First-principles data

Formula & Space group & Case & Method & Remark & Semilocal electron affinity [eV] & Semilocal ionisation energy [eV] \\
\hline
(010) ZrVO₄ surface & #13 & - & r2SCAN+rVV10 & about 0.5 eV less on a face of like energy & 5.46 & 5.73 \\
(110) ZnGa₂GeN₄ surface & #121 & - & r2SCAN+rVV10 & - & 3.98 & 6.19 \\
(010) TaSbO₄ surface & #60 & - & r2SCAN+rVV10 & the crystal distorts in a learned potential & 3.44 & 6.13 \\
(112̄0) CdAlSbTe surface & #160 & - & r2SCAN+rVV10 & - & 3.41 & 5.13 \\
Cd3BeTe4 & P-43m & (110) surface & r2SCAN+rVV10 & - & 3.84 & 5.54 \\
(100) NdVO₄ surface & #141 & - & r2SCAN+rVV10 & 4f levels left out & 4.44 & 7.81 \\
Tl2O & R-3m & (0001) surface & r2SCAN+rVV10 & - & 4.00 & 4.76 \\
(010) MgZn₂Te₃ surface & #9 & - & r2SCAN+rVV10 & - & 3.28 & 5.59 \\
(010) CuAlTeSe surface & #9 & - & r2SCAN+rVV10 & - & 3.69 & 5.23 \\
ilmenite-type TlSbO3 & R-3 & (0001) surface & r2SCAN+rVV10 & - & 2.68 & 5.37 \\
(100) PrTaO₄ surface & #14 & - & r2SCAN+rVV10 & about 1.0 eV more on a face of like energy; 4f levels left out & 2.05 & 6.14 \\
CaSn4Te5 & I4/mmm & (110) surface & r2SCAN+rVV10 & about 0.8 eV more on a face of like energy & 3.56 & 3.94 \\
(112̄0) NH₄Be₂(BO₃)F₂ surface & #146 & - & r2SCAN+rVV10 & from the mean of two faces 0.5 eV apart; a learned potential puts a cut that couldn't be used 0.46 J/m² lower & 1.97 & 8.64 \\
(001) Cd₂P₂O₇ surface & #2 & - & r2SCAN+rVV10 & - & 4.46 & 8.05 \\
(010) CdZn₂Se₃ surface & #9 & - & r2SCAN+rVV10 & - & 4.36 & 5.92 \\
(101̄1) Ag₂PbSe₂ surface & #164 & - & r2SCAN+rVV10 & - & 4.38 & 4.97 \\
(001) BaCdS₂ surface & #62 & - & r2SCAN+rVV10 & about 1.6 eV less on a face of like energy & 3.99 & 6.10 \\
(011̄1) K₂NbF₆ surface & #164 & - & r2SCAN+rVV10 & - & 3.10 & 4.02 \\
Al2SbP & I-42d & (110) surface & r2SCAN+rVV10 & - & 3.95 & 5.41 \\
(010) Ag₂CdGeS₄ surface & #31 & - & r2SCAN+rVV10 & - & 4.53 & 5.67 \\
(110) Na₂HgO₂ surface & #139 & - & r2SCAN+rVV10 & - & 2.95 & 4.95 \\
(112̄0) CdAl₄As₄S surface & #160 & - & r2SCAN+rVV10 & - & 3.70 & 5.59 \\
(0001) La₆MoO₁₂ surface & #148 & - & r2SCAN+rVV10 & - & 2.98 & 5.72 \\
(112̄0) LuInO₃ surface & #185 & - & r2SCAN+rVV10 & - & 3.69 & 5.95 \\